First-principles data

DFT (PBEsol) predicts that HfTi2NbN4 (P3m1) has a bulk modulus of 296 GPa.